- anatase TiO2 with 4 V for Ti and 1 Ti vacancy in 12 formula units, lowest arrangement found, stress-free, space group P1: DFT (PBEsol) (remark: not checked against measurements) wavenumber of the lowest-lying optic mode at the Brillouin-zone centre (35-atom cell, no LO–TO splitting) 66 cm^-1, ω_max(Γ) (optical modes, 35-atom cell, no LO-TO splitting) 980 cm^-1